## orthorhombic ordered Ta1.5Nb0.5Ru (Cmmm)
r2SCAN results
magnetic moment: 0.00 μB per atom

## Y4Bi8Ta3WO28 (P2/m)
r2SCAN results
magnetic moment: 0.00 μB per atom

## tetragonal Tl2Pd (I4/mcm)
r2SCAN results
magnetic moment: 0.00 μB per atom

## orthorhombic NiFe5 (Cmmm)
r2SCAN+rVV10 results
magnetic moment: 2.43 μB per atom

## monoclinic Mn4Li2N3 (P2_1/c)
r2SCAN results
magnetic moment: 0.00 μB per atom

## orthorhombic AgAsF7 (Pnma)
r2SCAN+rVV10 results
magnetic moment: 0.00 μB per atom

## orthorhombic Ga12In8YLa11O48 (F222)
r2SCANh results
magnetic moment: 0.00 μB per atom

## Lu24Cu7MoO48 (P1)
r2SCAN+U results
remark: the magnetic order is undecided
magnetic moment: 0.01 μB per atom